Simulation summary

We ran r2SCAN+rVV10 on TbAg(C2O4)(SO4)·H2O [C2/m] and found that its principal EFG component Vzz at the Ag site is 9.39 ×10²¹ V/m², its Ag quadrupolar asymmetry parameter ηQ is 0.75, its principal EFG component Vzz at the S site is -1.60 ×10²¹ V/m², its S quadrupolar asymmetry parameter ηQ is 0.13, its S quadrupolar coupling constant CQ (absolute value) is 2.68 MHz and its max. NQR freq. (S) is 1.34 MHz.
When ZnTlSbCl6 [P312] is calculated with r2SCAN+rVV10, the principal EFG component Vzz at the Tl site is -3.54 ×10²¹ V/m², the Tl quadrupolar asymmetry parameter ηQ is 0.00, the principal EFG component Vzz at the Zn site is -0.29 ×10²¹ V/m², the Zn quadrupolar asymmetry parameter ηQ is 0.00, the Zn quadrupolar coupling constant CQ (absolute value) is 0.869 MHz and the max. NQR freq. (Zn) is 0.261 MHz.